Relaxed structures from a DFT study of O on As's site at the Al core of the 30° Shockley partial in AlAs (F-43m)

They can include metastable forms and reference structures, such as a clean host or a free molecule. Learned potentials proposed many of the starting structures, and made any amorphous part.

The defect in the dipole's cell (Al288As287O, net moment 1 μB), relaxed in r2SCAN:
576
Lattice="21.4726 -19.6914 0.9582 20.3661 19.6914 -0.876 0 0 16.0645" pbc="T T T"
As 12.516 9.41 -0.374
Al 14.853 10.224 -0.253
Al 28.773 10.264 -0.318
As 17.221 6.142 -0.205
As 24.191 6.142 -0.179
Al 19.545 6.954 -0.174
Al 26.497 6.973 -0.241
As 19.519 9.413 -0.187
As 26.469 9.424 -0.239
Al 21.841 10.231 -0.184
As 14.878 12.692 -0.228
Al 17.213 13.509 -0.154
Al 24.16 13.513 -0.177
Al 24.261 3.687 -0.12
As 21.843 12.689 -0.147
As 17.271 15.97 -0.068
As 24.19 15.971 -0.099
Al 15.198 0.405 0.036
Al 22.087 0.408 0.027
Al 19.607 16.805 -0.043
As 12.938 -0.435 0.093
As 26.867 -0.382 0.081
Al 26.937 -2.837 0.213
Al 29.164 0.539 0.208
Al 12.986 -2.892 0.27
As 29.341 -6.963 0.389
As 31.699 -3.583 0.388
Al 10.744 -6.248 0.466
Al 31.671 -6.12 0.489
As 10.743 -3.838 0.475
As 8.407 -6.991 0.594
Al 6.132 -2.872 0.721
Al 34.058 -2.792 0.84
As 6.204 -0.407 0.88
Al 3.946 0.427 0.955
As 41.243 -0.422 1.066
Al 38.943 0.411 1.124
As 33.969 -0.34 1.197
As 4.232 2.88 1.208
Al 6.599 3.668 1.278
As 6.653 6.136 1.376
Al 34.529 3.736 1.46
As 34.574 6.188 1.502
As 32.21 3 1.619
Al 9.002 6.914 1.553
Al 29.954 7.043 1.649
Al 11.35 10.238 1.614
As 11.433 2.809 1.664
As 13.708 6.13 1.71
As 29.942 9.481 1.672
Al 13.753 3.665 1.781
Al 27.712 3.746 1.813
As 20.712 6.137 1.842
As 27.659 6.191 1.768
Al 16.038 6.949 1.79
Al 23.027 6.956 1.83
As 16.024 9.413 1.768
As 22.996 9.411 1.822
Al 18.353 10.229 1.82
Al 25.31 10.23 1.782
As 25.302 12.682 1.817
O 29.96 0.239 1.86
As 18.464 2.864 1.89
As 25.429 2.867 1.887
Al 20.779 3.681 1.902
As 18.367 12.69 1.856
Al 20.693 13.512 1.872
Al 23.065 16.808 1.934
As 9.536 -0.593 2
As 23.27 -0.415 2.039
Al 18.615 0.411 2.047
Al 25.568 0.407 2.008
As 20.74 15.972 1.957
As 16.314 -0.41 2.088
Al 11.717 0.377 2.06
As 18.75 -16.819 2.203
Al 21.068 -15.987 2.167
As 21.14 -13.525 2.245
As 21.097 -3.687 2.18
Al 16.436 -2.866 2.204
Al 23.41 -2.865 2.189
Al 31.781 0.653 2.204
Al 16.519 -12.693 2.301
Al 23.466 -12.708 2.256
As 16.532 -10.236 2.326
As 23.495 -10.242 2.284
Al 18.846 -9.419 2.283
Al 25.824 -9.437 2.331
As 18.831 -6.961 2.265
As 25.819 -6.964 2.305
Al 14.183 -6.147 2.343
Al 21.146 -6.144 2.251
As 14.136 -3.692 2.291
As 28.115 -3.673 2.295
Al 28.151 -6.18 2.382
Al 30.511 -3.379 2.447
As 30.497 -10.293 2.472
Al 11.9 -9.429 2.456
As 11.884 -6.986 2.486
As 32.845 -6.968 2.527
Al 9.557 -2.957 2.451
Al 7.245 -6.19 2.619
Al 35.189 -6.166 2.727
As 7.253 -3.749 2.688
As 35.243 -3.699 2.808
Al 37.595 -2.881 2.902
Al 7.512 0.398 2.858
As 2.829 -0.418 2.968
Al 0.535 0.416 3.025
As 37.718 -0.419 3.084
Al 35.403 0.396 3.147
As 7.798 2.833 3.29
As 35.649 2.86 3.428
Al 33.44 7.013 3.529
Al 29.19 0.449 3.603
Al 10.175 3.576 3.602
Al 31.133 3.874 3.642
As 10.179 6.066 3.594
As 12.515 9.405 3.649
As 31.108 6.292 3.65
Al 12.509 6.924 3.696
Al 28.783 10.258 3.702
As 14.95 2.853 3.829
As 28.895 2.892 3.783
As 17.215 6.133 3.813
As 24.196 6.142 3.837
Al 19.54 6.95 3.845
Al 26.501 6.976 3.788
As 19.517 9.41 3.83
As 26.474 9.427 3.784
Al 14.848 10.228 3.766
Al 21.839 10.229 3.835
As 14.868 12.7 3.792
Al 24.164 13.514 3.841
As 21.957 2.862 3.917
Al 17.277 3.673 3.881
Al 24.261 3.686 3.885
As 21.845 12.69 3.871
Al 17.205 13.514 3.864
As 24.207 15.975 3.92
As 26.854 -0.392 3.953
Al 22.109 0.408 4.036
As 17.252 15.976 3.956
Al 19.586 16.807 3.974
As 19.812 -0.415 4.05
Al 15.104 0.401 4.077
As 22.21 -16.814 4.17
Al 17.591 -15.992 4.219
Al 24.547 -15.99 4.179
As 17.618 -3.691 4.205
As 24.607 -3.681 4.214
Al 19.922 -2.869 4.177
As 12.784 -0.427 4.173
As 17.662 -13.529 4.293
As 24.621 -13.528 4.266
Al 19.98 -12.705 4.259
Al 26.958 -12.725 4.332
As 20.004 -10.242 4.288
Al 15.381 -9.418 4.345
Al 22.325 -9.424 4.288
As 15.361 -6.967 4.332
As 22.319 -6.961 4.267
Al 17.669 -6.146 4.274
Al 24.642 -6.145 4.301
Al 12.962 -2.879 4.297
Al 26.921 -2.838 4.28
As 26.991 -10.255 4.352
As 13.075 -10.241 4.432
As 29.343 -6.976 4.418
Al 29.328 -9.459 4.459
Al 10.705 -6.154 4.495
Al 31.693 -6.192 4.542
As 10.663 -3.686 4.515
As 31.757 -3.696 4.511
As 8.402 -6.987 4.612
Al 6.165 -2.894 4.734
Al 34.13 -2.845 4.827
Al 32.1 0.613 4.84
As 6.355 -0.429 4.878
Al 4.044 0.414 4.967
As 41.165 -0.418 5.079
Al 38.86 0.415 5.138
As 34.293 -0.412 5.186
As 4.247 2.873 5.221
Al 6.602 3.674 5.284
As 6.654 6.14 5.388
Al 34.539 3.742 5.454
As 34.582 6.191 5.518
As 32.247 2.957 5.596
Al 9.001 6.917 5.566
Al 11.351 10.229 5.644
As 11.394 2.781 5.699
As 13.695 6.112 5.732
Al 29.954 7.021 5.686
As 29.941 9.461 5.696
Al 13.739 3.642 5.806
Al 27.725 3.671 5.81
As 27.671 6.134 5.773
Al 16.03 6.939 5.807
Al 23.031 6.949 5.847
As 16.018 9.405 5.783
As 22.995 9.406 5.839
Al 18.349 10.225 5.835
Al 25.31 10.223 5.803
As 25.297 12.675 5.839
As 30.137 -0.426 5.858
As 18.475 2.862 5.904
As 25.428 2.855 5.89
Al 20.789 3.679 5.917
As 20.715 6.135 5.858
As 18.362 12.687 5.868
Al 20.688 13.511 5.885
Al 23.055 16.81 5.941
As 23.308 -0.417 6.037
Al 18.646 0.409 6.04
Al 25.625 0.405 5.974
As 20.734 15.972 5.965
As 16.354 -0.422 6.054
As 18.723 -16.818 6.217
Al 21.049 -15.989 6.183
As 21.095 -3.688 6.197
Al 16.451 -2.877 6.206
Al 23.409 -2.87 6.202
Al 11.657 0.372 6.238
As 21.129 -13.528 6.26
Al 16.524 -12.691 6.316
Al 23.455 -12.708 6.272
As 16.533 -10.236 6.345
As 23.487 -10.246 6.3
Al 18.846 -9.42 6.301
Al 25.815 -9.439 6.349
As 18.83 -6.963 6.284
As 25.815 -6.974 6.32
Al 14.195 -6.17 6.346
Al 21.145 -6.147 6.269
As 14.157 -3.716 6.278
As 28.111 -3.696 6.303
Al 11.903 -9.458 6.447
As 11.897 -7.019 6.447
Al 28.141 -6.16 6.4
Al 30.417 -2.815 6.363
As 30.496 -10.293 6.492
As 32.853 -6.985 6.579
Al 7.242 -6.209 6.644
Al 9.546 -3.014 6.626
As 7.234 -3.766 6.73
Al 35.187 -6.159 6.758
As 35.225 -3.691 6.865
Al 37.577 -2.873 6.935
As 2.82 -0.413 6.936
Al 0.526 0.42 7
Al 7.351 0.429 6.981
As 37.694 -0.411 7.146
As 9.537 -0.607 7.246
Al 35.387 0.449 7.259
As 7.773 2.853 7.313
As 35.633 2.898 7.457
Al 33.428 6.997 7.547
Al 10.165 3.593 7.634
Al 31.121 3.731 7.641
As 10.172 6.077 7.612
As 31.118 6.187 7.656
Al 12.507 6.926 7.717
As 12.516 9.404 7.675
Al 28.775 10.242 7.717
As 14.974 2.855 7.841
As 28.858 2.855 7.822
As 17.222 6.14 7.828
Al 26.511 6.94 7.795
As 19.515 9.411 7.847
As 26.474 9.398 7.794
Al 14.85 10.226 7.782
As 14.874 12.693 7.81
Al 29.003 0.403 7.9
As 21.966 2.853 7.934
Al 17.293 3.683 7.893
Al 24.274 3.669 7.907
As 24.199 6.126 7.851
Al 19.546 6.952 7.86
Al 21.837 10.227 7.851
As 21.834 12.686 7.887
Al 17.208 13.511 7.88
Al 24.151 13.506 7.858
As 24.168 15.963 7.936
As 26.716 -0.428 8.031
Al 22.126 0.4 8.045
As 17.262 15.972 7.968
Al 19.596 16.808 7.991
As 13 -0.464 8.131
As 19.814 -0.414 8.068
Al 15.249 0.41 8.063
As 22.207 -16.812 8.177
Al 17.585 -15.987 8.243
Al 24.545 -15.988 8.189
As 17.612 -3.691 8.225
As 24.583 -3.7 8.232
Al 19.919 -2.87 8.194
As 17.661 -13.525 8.313
As 24.62 -13.527 8.277
Al 19.978 -12.706 8.278
Al 26.959 -12.726 8.348
As 20.002 -10.245 8.306
Al 22.321 -9.43 8.306
As 22.311 -6.97 8.284
Al 24.631 -6.158 8.313
Al 17.662 -6.148 8.292
Al 13.025 -2.926 8.303
Al 26.899 -2.874 8.271
As 26.992 -10.256 8.368
Al 15.37 -9.426 8.363
As 15.352 -6.971 8.354
As 29.339 -6.963 8.428
As 31.687 -3.599 8.426
As 13.057 -10.245 8.451
Al 29.327 -9.443 8.475
Al 10.753 -6.305 8.494
Al 31.663 -6.09 8.528
As 10.786 -3.895 8.499
As 8.408 -7.01 8.627
Al 6.106 -2.897 8.752
Al 34.041 -2.809 8.866
As 6.137 -0.426 8.91
Al 3.892 0.44 8.997
As 41.224 -0.419 9.089
Al 38.927 0.416 9.141
As 34.179 -0.365 9.248
As 4.225 2.885 9.242
Al 6.594 3.674 9.317
As 6.649 6.14 9.412
Al 34.532 3.753 9.504
As 34.583 6.2 9.541
Al 8.998 6.925 9.588
As 11.444 2.814 9.692
As 32.227 3.013 9.662
As 13.711 6.133 9.746
Al 29.963 7.003 9.678
As 29.946 9.448 9.702
Al 11.342 10.262 9.652
As 9.596 -0.615 9.795
Al 13.769 3.67 9.816
As 27.674 6.133 9.797
Al 16.041 6.952 9.823
As 16.023 9.416 9.802
Al 25.315 10.221 9.81
As 25.305 12.677 9.845
As 18.477 2.861 9.921
As 25.434 2.854 9.926
Al 20.793 3.674 9.933
Al 27.736 3.671 9.857
As 20.719 6.132 9.872
Al 23.036 6.947 9.861
As 23 9.404 9.852
Al 18.352 10.231 9.853
As 18.362 12.693 9.89
Al 20.687 13.514 9.905
As 30.061 -0.426 9.983
As 20.729 15.974 9.991
Al 23.051 16.808 9.97
As 16.354 -0.415 10.113
As 23.282 -0.423 10.082
Al 11.796 0.394 10.062
Al 18.655 0.408 10.077
Al 25.583 0.402 10.053
As 18.734 -16.815 10.23
Al 21.055 -15.988 10.198
As 21.089 -3.691 10.216
Al 16.457 -2.872 10.235
Al 23.403 -2.877 10.222
As 21.133 -13.527 10.277
Al 16.525 -12.687 10.336
Al 23.459 -12.711 10.29
As 23.487 -10.249 10.317
Al 18.846 -9.42 10.317
As 18.828 -6.963 10.301
As 25.81 -6.977 10.335
Al 21.142 -6.148 10.285
As 14.162 -3.711 10.325
As 28.098 -3.697 10.313
As 16.533 -10.233 10.362
Al 25.815 -9.439 10.364
Al 14.194 -6.167 10.373
Al 28.134 -6.156 10.408
Al 9.577 -3.017 10.431
Al 30.413 -2.825 10.36
Al 32.189 0.668 10.363
As 30.494 -10.284 10.506
Al 11.904 -9.458 10.487
As 11.897 -7.017 10.515
As 32.833 -6.942 10.566
Al 7.248 -6.196 10.648
As 7.258 -3.748 10.71
Al 35.179 -6.157 10.765
Al 7.495 0.4 10.803
As 35.228 -3.696 10.851
Al 37.584 -2.883 10.943
As 2.795 -0.418 11.003
As 37.797 -0.43 11.142
Al 0.506 0.421 11.059
Al 35.507 0.386 11.229
As 7.821 2.818 11.308
As 35.653 2.863 11.471
Al 10.196 3.587 11.639
As 10.182 6.075 11.621
Al 33.437 7.008 11.57
Al 31.148 3.84 11.704
As 31.108 6.269 11.69
Al 12.511 6.936 11.729
As 12.513 9.419 11.68
Al 28.786 10.255 11.724
As 17.221 6.136 11.843
Al 26.511 6.961 11.808
As 26.479 9.417 11.808
Al 14.848 10.235 11.799
As 14.864 12.704 11.828
As 14.962 2.857 11.859
As 28.899 2.867 11.868
Al 17.288 3.676 11.909
Al 24.27 3.677 11.927
As 24.202 6.135 11.869
Al 19.546 6.951 11.873
As 19.521 9.411 11.86
Al 21.842 10.23 11.863
As 21.849 12.691 11.899
Al 17.201 13.514 11.901
Al 24.168 13.516 11.869
As 24.214 15.978 11.944
As 21.965 2.857 11.955
As 17.247 15.975 11.996
Al 19.582 16.807 12.014
As 19.829 -0.413 12.098
As 26.733 -0.417 12.104
Al 15.129 0.405 12.084
Al 22.134 0.405 12.089
Al 29.035 0.402 12.089
As 22.202 -16.81 12.2
Al 24.541 -15.987 12.216
As 17.621 -3.689 12.248
Al 19.927 -2.869 12.217
As 12.817 -0.432 12.159
Al 17.59 -15.99 12.259
As 17.666 -13.526 12.329
As 24.619 -13.525 12.299
Al 19.981 -12.704 12.294
As 20.002 -10.243 12.323
Al 22.322 -9.427 12.322
As 22.311 -6.966 12.302
Al 24.633 -6.155 12.327
Al 17.669 -6.145 12.311
As 24.583 -3.696 12.253
Al 12.972 -2.887 12.313
Al 26.899 -2.867 12.282
Al 26.958 -12.719 12.369
As 26.994 -10.249 12.384
Al 15.38 -9.419 12.382
As 15.362 -6.967 12.374
As 29.343 -6.955 12.438
As 31.691 -3.571 12.448
As 13.074 -10.244 12.475
Al 29.329 -9.436 12.49
Al 10.71 -6.16 12.505
Al 31.662 -6.069 12.535
As 10.673 -3.693 12.508
As 8.405 -6.988 12.639
Al 6.171 -2.884 12.763
Al 34.076 -2.842 12.863
As 6.373 -0.42 12.86
Al 4.053 0.413 12.972
Al 32.263 0.673 12.967
As 41.18 -0.42 13.135
Al 38.882 0.414 13.205
As 4.254 2.871 13.247
As 34.409 -0.436 13.269
Al 6.616 3.658 13.318
As 6.661 6.131 13.415
Al 34.564 3.764 13.507
As 34.597 6.21 13.559
Al 9.005 6.92 13.599
As 11.419 2.805 13.718
As 32.275 3.019 13.691
Al 29.952 7.04 13.71
As 29.941 9.478 13.726
Al 11.344 10.259 13.665
Al 13.75 3.658 13.836
Al 27.719 3.703 13.849
As 13.705 6.125 13.759
As 27.666 6.16 13.815
Al 16.037 6.947 13.836
As 16.024 9.411 13.812
Al 25.312 10.23 13.825
As 18.472 2.864 13.937
As 25.429 2.864 13.947
Al 20.787 3.68 13.949
As 20.716 6.137 13.888
Al 23.032 6.953 13.874
As 22.999 9.41 13.867
Al 18.354 10.227 13.866
As 18.369 12.688 13.899
As 25.303 12.682 13.864
Al 20.695 13.512 13.916
As 20.746 15.972 13.996
Al 23.07 16.811 13.972
As 16.333 -0.415 14.09
As 23.308 -0.411 14.127
Al 18.629 0.41 14.073
Al 25.621 0.416 14.113
Al 21.052 -15.987 14.22
As 21.099 -3.683 14.241
Al 16.439 -2.87 14.24
Al 23.414 -2.866 14.246
As 30.304 -0.31 14.197
Al 11.65 0.38 14.179
As 18.729 -16.817 14.255
As 21.133 -13.525 14.295
Al 23.459 -12.704 14.307
As 23.492 -10.241 14.333
Al 18.851 -9.413 14.336
As 18.832 -6.956 14.323
Al 21.148 -6.142 14.305
As 14.142 -3.7 14.318
As 28.125 -3.676 14.318
Al 16.536 -12.679 14.352
As 16.539 -10.225 14.384
Al 25.82 -9.431 14.38
As 25.823 -6.964 14.35
Al 14.187 -6.154 14.38
Al 28.149 -6.143 14.417
Al 30.42 -2.757 14.37
As 30.497 -10.286 14.519
Al 11.899 -9.434 14.481
As 11.886 -6.992 14.483
As 32.837 -6.94 14.57
Al 9.557 -2.961 14.606
Al 7.246 -6.191 14.671
Al 35.181 -6.151 14.793
As 7.249 -3.75 14.753
As 35.21 -3.686 14.896
Al 37.569 -2.873 14.972
As 9.593 -0.582 14.985
As 2.852 -0.413 14.963
Al 0.555 0.418 15.041
Al 7.424 0.411 14.976
As 37.705 -0.414 15.216
Al 35.386 0.428 15.343
As 7.785 2.845 15.343
As 35.651 2.882 15.5
As 10.177 6.073 15.64
Al 33.436 7.025 15.579
Al 10.173 3.583 15.661
Al 31.119 3.815 15.694
As 31.117 6.252 15.695
Al 12.508 6.93 15.742
As 14.968 2.857 15.874
As 28.859 2.936 15.875
Al 17.284 3.684 15.925
As 21.955 2.862 15.97
As 19.781 -0.411 16.109
As 22.218 -16.812 16.21
Al 24.556 -15.991 16.22
Al 19.91 -2.865 16.231
Al 17.597 -15.989 16.284
As 17.667 -13.526 16.348
As 24.626 -13.527 16.308
Al 19.983 -12.702 16.312
As 20.01 -10.24 16.339
Al 22.329 -9.421 16.338
As 22.326 -6.958 16.318
Al 17.658 -6.139 16.326
Al 24.648 -6.14 16.341
As 17.601 -3.682 16.261
As 24.619 -3.676 16.274
Al 26.966 -12.73 16.377
As 26.996 -10.256 16.397
Al 15.372 -9.409 16.397
As 15.347 -6.955 16.389
As 13.058 -10.217 16.487
Al 29.33 -9.45 16.505
